Computed values

Formula & Space group & System & Method & Energy of substitution [eV] \\
\hline
Ti3Nb2C2N3 & I4/mmm & oxygen on the nitrogen site (O_N) (next to 2 Nb and 4 Ti), site fraction 1/15 & SevenNet-l3i5 (machine-learned potential) & -1.26 \\